Within MACE-MPA-0 (machine-learned potential), a V_O[0] center in hexagonal O1 Si3 Ti5 (P63/mcm) (36-atom cell, from the pure elements) is found to have a formation energy E_f of 4.5 eV.

Within r2SCAN, a V_U[0] center in tetragonal Sn3 U1 (P4/mmm) (32-atom cell, U-rich) (remark: doubtful: it includes the strain energy of another functional's geometry) is found to have a formation energy E_f of 1.3 eV.

A V_Sc[0] center (site 1 of 2) in monoclinic As1 Sc3 Te2 (C2/c) (36-atom cell, from the pure elements) was studied in PBEsol, where its formation energy E_f equals 1.5 eV.

A V_Co[0] center in tetragonal Co1 P1 Rh1 (P4/nmm) (24-atom cell, from the pure elements) was studied in PBEsol, where its formation energy E_f equals 1.0 eV.

Within rVV10, a S_V[0] center (14-fold site) in tetragonal S1 V2 (P4/nmm) (24-atom cell, V-rich) is found to have a formation energy E_f of 2.6 eV.

Within MS0, a V_Pd[0] center (site 3 of 5) in tetragonal Cu1 Mn1 Pd14 (P4/mmm) (32-atom cell, from the pure elements) (remark: doubtful: it includes the strain energy of another functional's geometry) is found to have a formation energy E_f of 1.6 eV.

Within r2SCAN, a Li_Fe[0] center in rhombohedral Fe1 Li1 O3 (R-3) (40-atom cell, from the pure elements) is found to have a formation energy E_f of 5.9 eV.

Within LDA, a neutral N vacancy in LaN2 (I4/mmm) (24-atom cell, La-rich) (remark: doubtful: it includes the strain energy of another functional's geometry) is found to have a formation energy E_f of -1.3 eV.

A V_Ga[0] center (site 3 of 6) in triclinic Ga6 In1 Sb7 (P1) (28-atom cell, from the pure elements) was studied in r2SCAN (remark: doubtful), where its formation energy E_f equals 2.4 eV.

A V_Pt[0] center (site 1 of 4) in triclinic ordered PtS0.25Se1.25Te0.5 (P1) (24-atom cell, from the pure elements) was studied in rev-vdW-DF2 (remark: doubtful: it includes the strain energy of another functional's geometry), where its formation energy E_f equals 2.3 eV.

Within r2SCAN, a Ga_Sb[0] center (site 6 of 7) in monoclinic Al1 Ga3 In3 Sb7 (Cm) (42-atom cell, from the pure elements) (remark: doubtful) is found to have a formation energy E_f of 1.3 eV.

Within N12, a Te_Hg[0] center (4-fold site) in monoclinic Br3 Hg2 Te1 (P21/c) (24-atom cell, from the pure elements) (remark: doubtful: it includes the strain energy of another functional's geometry) is found to have a formation energy E_f of 1.2 eV.

A S_i[0] center in trigonal S7 Se3 Sn4 Ta1 (P3m1) (45-atom cell, from the pure elements) was studied in PET-OMAD-S (machine-learned potential) (remark: doubtful: it includes the strain energy of another functional's geometry), where its formation energy E_f equals 1.3 eV.

A V_As[0] center (8-fold site) in tetragonal As3 Be4 Rb1 (P4/mmm) (64-atom cell, from the pure elements) was studied in r²SCAN+D3(BJ)-ATM (remark: doubtful), where its formation energy E_f equals 3.2 eV.

Within r²SCAN+SOC, a V_Hf[0] center in tetragonal Hf1 Si2 Ta2 (P4/mbm) (30-atom cell, from the pure elements) is found to have a formation energy E_f of 3.6 eV.

An Ir_i[0] center in tetragonal Ba2 Ir1 Rh3 Sn4 (P-4m2) (30-atom cell, from the pure elements) was studied in HSE06 (remark: doubtful: it includes the strain energy of another functional's geometry), where its formation energy E_f equals 1.6 eV.